DFT results

* baddeleyite TiO2, +1.5% shear, axes [100] and [010]: mBEEF elastic strain energy 0.741 meV per atom, shear stress 1.640 GPa
* Rb4HCl2Br [No. 10], +1% [100] uniaxial strain, lateral dimensions fixed: DFT-r2SCAN elastic strain energy 0.267 meV per atom, uniaxial tensile stress (negative in compression) 0.232 GPa
* Pb2SnSSe2 [No. 164], +2% equibiaxial strain in (10-10): optB86b-vdW elastic strain energy 5.605 meV per atom, ⟨σ∥⟩ (tension positive) 1.630 GPa
* MgHg4Se4Te [No. 119], +1.2% equibiaxial strain in (001): PET-OMat-S (machine-learned potential) elastic strain energy 1.037 meV per atom, ⟨σ∥⟩ (tension positive) 0.446 GPa
* TiSi3C4 [No. 25], +1% equibiaxial strain in (001): DFT (LDA) elastic strain energy 2.278 meV per atom, ⟨σ∥⟩ (tension positive) 3.382 GPa
* Sc2N [No. 186], +3.6% equibiaxial strain in (11-20): PET-MAD-S 1.6 (machine-learned potential) elastic strain energy 26.82 meV per atom, ⟨σ∥⟩ (tension positive) 7.106 GPa
* ScAlN2 [I41/amd], +1.5% biaxial strain in the (001) plane, other dimensions held: PET-OMAD-S (machine-learned potential) elastic strain energy 6.494 meV per atom, ⟨σ∥⟩ (tension positive) 6.811 GPa
* SiO2 [No. 5], uniaxial [100] strain of +0.75%: Tersoff (force field) elastic strain energy 0.242 meV per atom, uniaxial tensile stress (negative in compression) 0.567 GPa
* wurtzite InSb [No. 186], uniaxial [0001] strain of +0.75%: r2SCAN+D4+SOC elastic strain energy 0.490 meV per atom, uniaxial tensile stress (negative in compression) 0.599 GPa
* BaCaF2 [R-3m], +1.6% uniaxial strain along [11-20], other dimensions held: DFT-PBEsol elastic strain energy 1.319 meV per atom, uniaxial tensile stress (negative in compression) 1.011 GPa
* AlGa3P2Sb2 [No. 5], -1% equibiaxial strain in (100): PET-OMAD-S (machine-learned potential) elastic strain energy 1.428 meV per atom, ⟨σ∥⟩ (tension positive) -0.963 GPa
* Ga4N3As [No. 156], biaxially strained by +3% in the (10-10) plane, cell otherwise fixed: r2SCAN+D3(BJ)-ATM (remark: doubtful) elastic strain energy 23.32 meV per atom
* Pb3SnS4 [No. 12], +0.75% equibiaxial strain in (001): DFT-PBEsol elastic strain energy 0.892 meV per atom, ⟨σ∥⟩ (tension positive) 0.705 GPa
* MgBiO3 [No. 148], biaxially strained by +2% in the (10-10) plane, cell otherwise fixed: DFT-PBEsol elastic strain energy 9.175 meV per atom, ⟨σ∥⟩ (tension positive) 5.180 GPa
* rutile SnO2 [No. 136], -3% equibiaxial strain in (110): mBEEF elastic strain energy 46.76 meV per atom, ⟨σ∥⟩ (tension positive) -20.24 GPa
* BaCa2P2 [P-3m1], -1.5% uniaxial strain along [11-20]: MS-PBEl elastic strain energy 1.291 meV per atom, uniaxial tensile stress (negative in compression) -0.838 GPa
* Mg2GeO4 [No. 227], -1% equibiaxial strain in (001): rigid-ion Morse (force field) elastic strain energy 1.732 meV per atom, ⟨σ∥⟩ (tension positive) -2.723 GPa
* Si7C [Pmm2], -1.2% uniaxial strain along [010]: mBEEF elastic strain energy 1.749 meV per atom, uniaxial tensile stress (negative in compression) -2.704 GPa
* Co8N [No. 225], +1.5% shear, axes [001] and [110]: SevenNet-0 (machine-learned potential) elastic strain energy 0.573 meV per atom, shear stress 1.171 GPa
* Ba3Sb2O8 [No. 166], -1.2% equibiaxial strain in (0001): r2SCAN+rVV10 elastic strain energy 1.780 meV per atom, ⟨σ∥⟩ (tension positive) -1.411 GPa
* ordered Sn0.25Si0.75 [No. 160], +0.8% equibiaxial strain in (0001): DFT-r2SCAN elastic strain energy 1.673 meV per atom, ⟨σ∥⟩ (tension positive) 1.397 GPa
* RaS2 [No. 15], +0.8% equibiaxial strain in (001): DFT-PBEsol elastic strain energy 0.528 meV per atom, ⟨σ∥⟩ (tension positive) 0.351 GPa
* Ba2LaTaO6 [No. 148], -2.4% equibiaxial strain in (10-10): MACE-MPA-0 (machine-learned potential) elastic strain energy 9.889 meV per atom, ⟨σ∥⟩ (tension positive) -4.424 GPa
* gamma-InSe [R3m], +3.38% shear strain between [1-100] and [11-20]: PET-OMat-S+D3(BJ) (machine-learned potential) elastic strain energy 2.126 meV per atom, shear stress 0.708 GPa